Crystal; Space group; System; Theory; Remark; Result
YIn3N4; Pm-3m; neutral Y vacancy, 32-atom cell; DFT-r2SCAN; -; density of states within about 0.4 eV of the Fermi energy 0.560 states/eV per atom
Sc3ZrSn2N2; P3m1; Ti substituting for Zr, 1 in 4; r2SCAN+SOC; -; density of states within about 0.4 eV of the Fermi energy 0.389 states/eV per atom
scandium telluride (Sc5Te3); No. 162; -; DFT-PBEsol; -; density of states within about 0.4 eV of the Fermi energy 0.861 states/eV per atom
intermetallic Ta3Mo; No. 225; -; DFT-PBEsol; -; density of states within about 0.4 eV of the Fermi energy 1.071 states/eV per atom
BaCaLa2Rh; P2/m; Sc substituting for Ca, 1 in 6; r2SCAN+D3(BJ)-ATM; -; density of states within about 0.4 eV of the Fermi energy 1.000 states/eV per atom
intermetallic Sr2Pt4GaAl3; No. 115; neutral Pt vacancy (VPt) (site 2 of 3), calculated in a cell of 30 atoms; HISS; -; density of states within about 0.4 eV of the Fermi energy 0.341 states/eV per atom
nickel arsenide (Ni5As2); No. 72; -; BEEF-vdW; -; density of states within about 0.4 eV of the Fermi energy 0.659 states/eV per atom
tantalum tungsten carbide (TaWC); No. 164; substitutional Nb on the Ta site (NbTa) (site 2 of 2), dopant: Nb, 6.25%; DFT-HSE06; -; density of states within about 0.4 eV of the Fermi energy 0.279 states/eV per atom
CrFe2GaC; P4/mmm; -; r2SCAN+rVV10; -; "density of states within about 0.4 eV of the Fermi energy 0.670 states/eV per atom; spin polarization around the Fermi energy -30.33 %; maximum local spin moment 2.198 μ_B"
HfMo3; Immm; -; DFT-HSE06; -; density of states within about 0.4 eV of the Fermi energy 0.497 states/eV per atom
intermetallic Sr5Pd2In; No. 69; substitutional Ca on the Sr site (CaSr) (3-fold site), on 1 of 20 sublattice sites; DFT-HSE06; -; density of states within about 0.4 eV of the Fermi energy 0.431 states/eV per atom
barium lanthanum palladium antimonide (BaLaPd2Sb2); No. 164; substitutional Bi on the Sb site (BiSb), on 1 of 8 sublattice sites; DFT-HSE06; doubtful; density of states within about 0.4 eV of the Fermi energy 0.297 states/eV per atom
hafnium tantalum nitride (HfTaN); No. 129; -; r2SCAN+SOC; -; density of states within about 0.4 eV of the Fermi energy 0.412 states/eV per atom
intermetallic TiRu2NiAl2; No. 99; -; DFT (LDA); -; density of states within about 0.4 eV of the Fermi energy 0.417 states/eV per atom
Al3BN2P2; P3m1; neutral B-on-Al antisite (site 2 of 3), 32-atom cell; DFT-HSE06; -; density of states within about 0.4 eV of the Fermi energy 0.054 states/eV per atom
zirconium titanium selenide (ZrTiSe4); No. 10; substitutional Ce on the Ti site (CeTi), on 1 of 4 sublattice sites; rVV10; doubtful: the average over energy may be far from the value at the Fermi level itself, and can even change the other way; density of states within about 0.4 eV of the Fermi energy 0.492 states/eV per atom
magnesium lanthanum nickel silicide (MgLaNi2Si2); No. 164; -; DFT-PBEsol; -; density of states within about 0.4 eV of the Fermi energy 0.606 states/eV per atom
scandium silicide (Sc3Si5); No. 1; neutral Sc vacancy (VSc) (10-fold site), calculated in a cell of 32 atoms; DFT (LDA); -; density of states within about 0.4 eV of the Fermi energy 0.370 states/eV per atom
L12-ordered PtFe3; -; substitutional Mn on the Fe site (MnFe), on 1 of 24 sublattice sites; HISS; doubtful: the cell isn't fully relaxed; "density of states within about 0.4 eV of the Fermi energy 0.311 states/eV per atom; spin polarization around the Fermi energy -39.09 %; M_tot per cell 80.13 μ_B; maximum local spin moment 4.302 μ_B"
GeSiC; No. 1; -; vdW-DF3-opt2; -; density of states within about 0.4 eV of the Fermi energy 0.149 states/eV per atom
NaCl-type neptunium monosulfide; -; neutral Np vacancy (VNp), calculated in a cell of 32 atoms; PBEsol+D3(BJ)-ATM; -; "density of states within about 0.4 eV of the Fermi energy 2.761 states/eV per atom; spin polarization around the Fermi energy 79.86 %; maximum local spin moment 3.335 μ_B"
intermetallic NbMoPt2Al4; No. 25; -; v2-sregTM; -; density of states within about 0.4 eV of the Fermi energy 0.655 states/eV per atom
zirconium nickel silicide (ZrNi2Si2); No. 139; substitutional Ti on the Zr site (TiZr), on 1 of 5 sublattice sites; SG4; -; density of states within about 0.4 eV of the Fermi energy 0.631 states/eV per atom
SrNi4In2; I4/mcm; Al substituting for In, 1 in 8; HSEsol; -; density of states within about 0.4 eV of the Fermi energy 0.488 states/eV per atom
A15 V3Ge; No. 223; substitutional Mn on the vanadium site (Mn_V), on 1 of 24 sublattice sites; DFT-r2SCAN; -; density of states within about 0.4 eV of the Fermi energy 1.113 states/eV per atom
intermetallic CaMg4Rh; No. 51; substitutional Ag on the Mg site (AgMg) (6-fold site), on 1 of 16 sublattice sites; r2SCAN-L; -; density of states within about 0.4 eV of the Fermi energy 0.513 states/eV per atom
TiGa; P-1; neutral Ga interstitial, 32-atom cell; DFT-r2SCAN; -; density of states within about 0.4 eV of the Fermi energy 0.665 states/eV per atom
PVS4; No. 2; -; HSE06+D3(BJ); -; "density of states within about 0.4 eV of the Fermi energy 0.018 states/eV per atom; maximum local spin moment 1.595 μ_B"
intermetallic NbV2; No. 194; substitutional Mo on the vanadium site (Mo_V) (6-fold site), dopant: Mo, 12.5%; DFT-r2SCAN; -; density of states within about 0.4 eV of the Fermi energy 0.802 states/eV per atom
titanium aluminum nitride (Ti6Al2N); No. 164; neutral antisite Ti on the Al sublattice (TiAl), calculated in a cell of 27 atoms; DFT-r2SCAN; -; density of states within about 0.4 eV of the Fermi energy 0.903 states/eV per atom
ScZrIr2; P4/mmm; -; HSE03; -; density of states within about 0.4 eV of the Fermi energy 0.443 states/eV per atom
niobium indium gallium carbide (Nb4InGaC2); No. 187; neutral C vacancy (VC), calculated in a cell of 32 atoms; TM; -; density of states within about 0.4 eV of the Fermi energy 0.492 states/eV per atom